| Crystal | Space group | System | Theory | Remark | Result |
|---|---|---|---|---|---|
| Sc$_5$Ge$_3$ | Fmmm | neutral H interstitial, 32 atoms per supercell | GGA-PBEsol | - | D(E) averaged from about 0.4 eV below to about 0.4 eV above E$_F$ 1.026 states/eV per atom |
| BaAl2Ti2O8 | P-3 | neutral Ti vacancy, 26-atom cell, from the pure elements | HSE | doubtful: it includes the strain energy of another functional's geometry | energy of formation 16.42 eV |
| In6ReO12 | R-3 | neutral O vacancy (3-fold site), 38-atom cell | revM06 | doubtful | calculated max. energy gap near E$_F$ 2.927 eV |
| CdAt$_2$ | P-3m1 | atomically thin sheet, number of layers: 1 | DFT-LDA | - | VBM depth below vacuum 6.10 eV |